| formula | symmetry | case | functional | remark | result |
|---|---|---|---|---|---|
| CH3C(C)C(CH)CH3 adsorbate on the Al/Ru-terminated RuAl(110) facet | - | - | rev-vdW-DF2 | - | d(C_ads–Ru_surf), shortest 2.01 Å; d(C_ads–Al_surf), shortest 2.10 Å; d(H_ads–Ru_surf), shortest 1.92 Å; longest carbon-carbon bond length in the adsorbate 1.50 Å; C–H bond distance in the adsorbate 1.18 Å |
| zinc-blende gallium(III) phosphide | F-43m, no. 216 | Ge_{i} defect, at the energy minimum of the migration path | HSE06 hybrid DFT | a rival form or path lies close; not checked against measurements | ΔV_rel (q = +2, E_F = E_V) 25.2 Å³; relaxation volume in charge state +2 with the Fermi level at the conduction band minimum 18.8 Å³ |
| bare (100)-oriented germanium surface with asymmetric dimers in a primitive (2×2) pattern | - | surface Ge atom (bonded to 3 Ge, and to C of the adsorbate; 0.4 Å below the adsorbate-free surface's top heavy atom) beside the adsorbed product of the step InMe3 → InMe2* + Me*, adsorbate coverage of 0.78 per nm² | r2SCAN+rVV10 | the product may have lower forms | shortest Ge–Ge bond length 2.46 Å; longest Ge-Ge bond distance 2.51 Å; germanium–carbon bond distance to the adsorbate 1.97 Å |
| atomic O adsorbed on Ru(0001) precovered with 1.3 cod per nm² | - | 1.59 nm² cell, cod: 1,5-cyclooctadiene | rev-vdW-DF2 | this method missed its lab check on clean surfaces | formation energy with H2O(g) and H2(g) as reference states -0.59 eV |
| amorphous In-Ga-Zn-O (In:Ga:Zn = 2:1:1) | - | In atom (with a share of the trapped electrons; neighbours O at 2.16, 2.24, 2.26 and 2.27 Å; nearest metal In at 2.87 Å; 1.71 Å from the defect) at an O vacancy with one H 2.6 Å away (charge -1; as H on metal; the missing O was bonded to 3 In; the metals nearest to the vacant site are In at 1.7 Å, In at 1.8 Å, In at 2.3 Å, In at 3.1 Å and Ga at 3.4 Å) | LAK on r2SCAN geometries | such values missed their lab check, which had only other elements; a learned potential made the glass; it may ionize in a larger cell; metals trap two of the electrons, and in HSE06 such forms are almost never as stable as charge +1 | ¹¹⁵In NQCC (C_Q) -276 MHz; EFG tensor asymmetry 0.21 |
| ZnEt2 adsorbed on fluorinated α-Al2O3(1-102), with 8.2 terminal F and 8.2 bridging F per nm² | - | molecular adsorption, coverage 0.82 nm⁻² | r2SCAN+rVV10 | the surface is metastable, as it has a lower form; at best metastable, as a reacted form is lower in r2SCAN+rVV10 | Bader net charge on the adsorbed molecule or its fragments 0.05 e; VL shift upon adsorption -0.04 eV |
| amorphous In-Ga-Zn-O (In:Ga:Zn = 2:3:1) | - | O atom (bonded to 1 In and 2 Ga; 2.16 Å from the defect) at interstitial H (charge -1; as a hydroxyl; nearest metals Ga at 2.6 Å, Ga at 2.6 Å, Ga at 2.8 Å, Ga at 3.4 Å and Zn at 3.4 Å) | r2SCAN meta-GGA | such values missed their lab check; a learned potential made the glass; it may ionize in a larger cell; metals trap two of the electrons, and in HSE06 such forms are almost never as stable as charge +1 | ¹⁷O quadrupolar coupling constant C_Q 3.89 MHz; EFG tensor asymmetry 0.59 |
| perovskite CaTiO3:In,Nb (1 In_Ti + 1 Nb_Ti per 8 f.u.) | - | lowest-energy configuration found, zero stress, space group P1, pseudocubic axes with a ≤ b ≤ c | PBEsol on r2SCAN+rVV10 geometries | not checked against measurements | average Born effective charge of Nb along the a axis 7.85 e; mean Born charge of niobium in the b direction 7.85 e; average dynamical effective charge of niobium in the c direction 6.51 e; average Born effective charge of In along the a axis 4.00 e; mean Born charge of indium in the b direction 4.06 e; average dynamical effective charge of indium in the c direction 4.04 e |
| amorphous In-Ga-O with In:Ga = 1:2 | - | O atom (neighbours Ga at 1.95 Å (which has 5 O), In at 2.14 Å (5 O), In at 2.23 Å (6 O)), no defects, quench #5, broadening = 1 eV, energy calibrated to expt. ZnO peak | r2SCAN with half a core hole | such values missed their lab check; a learned potential made the glass | leading-edge position of the O K-edge XAS at σ_abs = 0.25 Mb 531.21 eV; intensity-weighted mean energy of the O K-edge absorption (528–548 eV) 538.52 eV; energy of the 1st of 2 peaks in the oxygen K-edge X-ray absorption spectrum 534.5 eV; energy position of oxygen K-edge XANES peak 2 of 2 538.6 eV |
| carbon (C) | Fd-3m, no. 227 | As_{C}-Al_{C} pair, charge +2, atom: C with 3 C at 1.52 to 1.55 Å and 1 As at 1.83 Å, 1.8 Å from the defect | HSE06 ΔSCF on r2SCAN geometries | such values missed their lab check; one k-point can split like atoms by about 0.3 eV | C 1s core-electron binding energy shift (ΔCEBE) relative to the pristine lattice 0.99 eV |
| wurtzite-type AlN with calcium substituted on 16.7% and hafnium on 16.7% of the cation sites | - | (0001) thin film, -1% epitaxial strain, one Al32Ca8Hf8N48 SQS supercell, lowest unconstrained path found for ferroelectric switching of 48 f.u. | r2SCAN+rVV10 | - | cell volume per cation at the saddle point 24.14 Å³; c/a ratio at the transition state 1.601; calculated band gap E_g (at the transition state) 2.18 eV |
| monoclinic ZrO2 | P21/c | Al on Zr's site next to a vacancy of O, charge +2, spin 1/2, on the O site with 3 Zr at a mean 2.09 Å, about C1 symmetry, nucleus: Zr with 6 O at 2.02 to 2.22 Å, 2.15 Å from the atom with the most spin | HSE06 hybrid DFT | the isotropic part is numerically unsure by about 3 MHz; the isotropic part lacks core polarization | zirconium-91 principal hyperfine coupling (smallest in magnitude) 13.1 MHz; A(⁹¹Zr) principal value (middle in magnitude) 13.6 MHz; zirconium-91 principal hyperfine coupling (largest in magnitude) 15.0 MHz |
| Si2H6 on Si(100)-(2×1) where every dimer carries one NH2 on one atom and one H on the other, the NH2 always on the same side of the row | - | molecular adsorption, coverage 0.85 nm⁻² | r2SCAN+rVV10 | at best metastable, as a reacted form is lower in r2SCAN+rVV10; some Bader basins are ill defined | Bader net charge on the adsorbed molecule or its fragments -0.01 e |
| amorphous In-Zn-O with In:Zn = 1:2 | - | O atom (bonded to 2 In and 1 Zn; to 2 In and 2 Zn without the defect; 2.63 Å from the defect) at an O vacancy holding one H (charge +1; as H on metal; the missing O was bonded to 3 In and 2 Zn; nearest metals Zn at 1.9 Å, In at 2.1 Å, In at 2.5 Å, In at 2.7 Å and Zn at 2.7 Å) | HSE06 on r2SCAN geometries | such values missed their lab check; a learned potential made the glass | ¹⁷O quadrupolar coupling constant C_Q 4.64 MHz |
| α-germanium monoselenide | Pnma, no. 62 | vanadium dopant on a Ge site | r2SCAN+rVV10 | this charge state isn't settled | shortest V–Se bond length, q = -1 2.55 Å; V displacement from the ideal lattice site, charge state -1 0.87 Å |
| ferroelectric orthorhombic (Pca2_1) Hf0.5Zr0.5O2(111) sandwiched between short-circuited Pt(111) electrodes | - | monodomain ordered-alloy ferroelectric 10 cation layers thick, fcc Pt constrained to its in-plane lattice, abrupt interfaces, polarization with respect to Fm-3m fluorite | r2SCAN+rVV10 | not checked against measurements; an electrode reconstructed | out-of-plane internal field E_int in the film (positive if parallel to the polarization) -0.1 MV/cm |